crystal, symmetry, theory, remark, formation enthalpy [eV/atom]
MnBiSe₃, C2/m, DFT-LDA, doubtful: it includes the strain energy of another functional's geometry, -0.2